When an atomically thin sheet of P2Se3 (P21/c) (1 ML) is calculated with DFT (LDA), the E_vac − E_CBM is 3.50 eV.